Computed values

compound, case, method, remark, energy relative to AbbA BaCbA stacking [meV per unit cell], van der Waals gap (distance between facing atomic planes) [Å], electrostatic potential difference (vacuum above minus vacuum below) [mV]
antiparallel bilayer of Bi2Se3 on InSe midway between AbbA BaCbA and AbbA CbAcB stacking, "stacking listed bottom to top, anions in uppercase, layers strained to a common in-plane lattice constant", r2SCAN+rVV10, not checked against measurements, 17.26, 3.162, -2.3